Simulation summary

| Crystal | Theory | Specific resistance [fΩ m²] |
|---|---|---|
| Σ17(530) GB of Cu with O inserted in cavity 1 | r²SCAN (CP2K, on a learned potential's structure) | 0.473 |